Q: What does PBEsol+SOC give for Sb2AsTe (P2/m) (P2/m order with 67% unlike pairs)?
A: The DOS near EF (about ±0.4 eV) is 0.553 states/eV per atom.

Task: estimate the r2SCAN result for Zr4SnSe6Te4 (P3m1).
Answer: DOS near EF (about ±0.4 eV) 0.189 states/eV per atom

Q: What does HSE06 give for AgNi3Cu2 (P-3m1) (on the lattice of CoNi3Cu2) (remark: doubtful: the cell isn't fully relaxed)?
A: The DOS near EF (about ±0.4 eV) is 0.235 states/eV per atom, the degree of spin polarisation around EF is 5.48 % and the largest atomic spin magnetic moment is 0.907 μ_B.

Q: What does N12 give for CaZrN2 (Imma)?
A: The DOS near EF (about ±0.4 eV) is 0.141 states/eV per atom.

Task: estimate the BLYP result for V2Ti2O7 (Fd-3m) (on the lattice of Al2Ti2O7).
Answer: DOS near EF (about ±0.4 eV) 0.255 states/eV per atom, degree of spin polarisation around EF 87.02 % and largest atomic spin magnetic moment 1.893 μ_B

Q: What does LDA (VWN) give for pyrite-type MnTe2?
A: The DOS near EF (about ±0.4 eV) is 0.866 states/eV per atom and the largest atomic spin magnetic moment is 4.026 μ_B.
Experiment gives it an ordered moment of 5 μB (pyrite, for Mn).

Task: estimate the r2SCAN result for In4Ga3P5Sb2 (R3m).
Answer: DOS near EF (about ±0.4 eV) 0.357 states/eV per atom

Task: estimate the HSE06 result for Ti2Ni2SiGe (P21/m) (at 4 GPa) (remark: doubtful: the average over energy may be far from the value at the Fermi level itself, and can even change the other way).
Answer: DOS near EF (about ±0.4 eV) 0.216 states/eV per atom

Q: What does rVV10 give for C20H20AsF6O4S12 (P-1) (at 3 GPa)?
A: The DOS near EF (about ±0.4 eV) is 0.066 states/eV per atom.

Q: What does r2SCAN give for TiV3Co4Si4 (Pm)?
A: The DOS near EF (about ±0.4 eV) is 0.684 states/eV per atom.

Q: What does HSE12s give for Rh2CoBi (I4/mmm) (spins up-up-down)?
A: The DOS near EF (about ±0.4 eV) is 0.271 states/eV per atom, the degree of spin polarisation around EF is -2.32 % and the largest atomic spin magnetic moment is 2.569 μ_B.

Q: What does PBEsol give for ThSi2-type YSi2 (I41/amd)?
A: The DOS near EF (about ±0.4 eV) is 0.428 states/eV per atom.

Task: estimate the r2SCAN+D3(BJ) result for Hf4Pd4BiSb3 (Fmm2) (on the lattice of Hf4Ni4BiSb3).
Answer: DOS near EF (about ±0.4 eV) 0.615 states/eV per atom

Task: estimate the mBEEF result for La3Cu2O7 (I4/mmm).
Answer: DOS near EF (about ±0.4 eV) 0.201 states/eV per atom

Task: estimate the HSE06+D3(BJ) result for TaPtSe4 (P-3m1) (P-3m1 order with 0% unlike pairs).
Answer: DOS near EF (about ±0.4 eV) 0.230 states/eV per atom

Task: estimate the r2SCAN result for LaYScGaC (Pmmm).
Answer: DOS near EF (about ±0.4 eV) 0.442 states/eV per atom